DFT results

## cubic perovskite potassium magnesium trifluoride, wavelength: 165
HSE06 with independent particles, at 165 nm results
HSE06 refractive index at 165 nm (for photon energies below the direct gap): 1.48
HSE06 birefringence at 165 nm (if below the direct band gap): 0.000